First-principles data

| formula | symmetry | system | theory | remark | spacing of the Co-Co neighbours stretched most by the load at 27.5% strain in tension [Å] | spacing of the Co-Co neighbours stretched most by the load at 30% strain in tension [Å] | spacing of the Co-Co neighbours stretched most by the load at 32.5% strain in tension [Å] |
|---|---|---|---|---|---|---|---|
| Co | No. 194 | [0001] tensile test under a steady hydrostatic tensile preload of 2 GPa, otherwise free to deform, stress and strain zeroed after preloading | GGA-PBEsol | past the first instability in PBEsol | 2.887 | 2.930 | 2.973 |